Computed values

[PBE+D3(BJ)] GaInS2 in P6_3mc (remark: without LO-TO splitting): highest-frequency Γ mode without LO–TO splitting = 323 cm-1